Calculated properties

orthorhombic yttrium niobium oxide (Y3NbO7) in Cmcm, (001)-plane biaxial strain: +2.4%, cell clamped out of plane
functional: DFT-r2SCAN
remark: doubtful
average electron effective mass: 1.39 m_e

C4Cl6 in C2/m
functional: PBEsol+D3(BJ)
average electron effective mass: 1.78 m_e